DFT results

When AgHf2(PO4)3 in R-3c is calculated with r2SCAN, the O 2p orbital occupancy per atom is 5.0 and the normalized first moment of the occupied O 2p projected density of states about the VBM is -3.41 eV.
We ran r2SCAN on Ga3Ag2 in Fdd2 and found that its worst-axis ρ0λ is 13.8 ×10⁻¹⁶ Ω m².
When Pu2TlRb3Te6 in C2/m is calculated with r2SCAN+rVV10, the mean atoms-in-molecules (AIM) charge on Rb is 0.78 e, the mean atoms-in-molecules (AIM) charge on Tl is 0.44 e, the mean atoms-in-molecules (AIM) charge on Pu is 1.64 e and the mean atoms-in-molecules (AIM) charge on Te is -1.01 e.
We ran r2SCAN+rVV10 on Cs2P3 in Fmmm and found that its E above hull is 0.0 meV per atom, its cohesive energy is 3.06 eV/atom and its crystal density is 3.40 g/cc.
When Ni3Mg2O8 in P63mc is calculated with HSE06, the calculated band gap is 2.06 eV.
We ran r2SCAN on Cu4Zn3 in I4/mmm and found that its average atomic basin volume of copper from Bader analysis is 12.2 Å³ and its average atomic basin volume of zinc from Bader analysis is 12.6 Å³.
We ran r2SCAN on Ga4Pd4Mg3 in Immm and found that its average atomic basin volume of magnesium from Bader analysis is 6.1 Å³, its average atomic basin volume of palladium from Bader analysis is 24.5 Å³ and its average atomic basin volume of gallium from Bader analysis is 16.9 Å³.
We ran r2SCAN on Li4PbTiO6 in C2 and found that its hole effective mass at 5° from the c axis is 1.8 m₀, its mh* (∥ b) is 2.0 m₀ and its effective hole mass along a direction tilted 5° from the normal to the b–c plane is 2.9 m₀.
When Rb2LiSb in Cmcm is calculated with HSE06, the calculated band gap is 1.38 eV.
We ran r2SCAN on Bi2Ni2Pr in P4/nmm and found that its crystal density is 10.3 g/cc.
We ran r2SCAN on ordered Hf2BiAs0.5P0.5 in P-3m1 and found that its volume-normalized absorption cross section of a small nanosphere in water (400–700 nm) is 11 μm²/μm³ and its volume-normalized absorption cross section of a small nanosphere in water (700–1350 nm) is 5.8 μm²/μm³.
When CaMn2(P2O7)2 in P1 is calculated with r2SCAN+U, the elastic modulus c24 is -0.9 GPa, the elastic modulus c25 is -11.3 GPa, the elastic modulus c26 is -18.9 GPa, the elastic modulus c34 is 1.6 GPa, the elastic modulus c35 is -11.3 GPa and the elastic modulus c36 is -3.6 GPa.